DFT results

Compound; System; Method; Remark; IR intensity per cell with the field normal to the surface [km/mol]
hydroxylated (101) face of α-cristobalite SiO₂ with 4.9 OH nm⁻² present as single silanols; "band of the bend of CH bonded to two C and Ru (the 2nd highest in wavenumber of 5 such; one mode per cell) at the reacting site before the step O-Ru(C5H5)* + H2O → O-Ru(OH)* + CpH (earlier: RuCp2 binds at O-H and loses Cp as CpH), 1.6 nm² cell"; rev-vdW-DF2; not checked against measurements; 0.0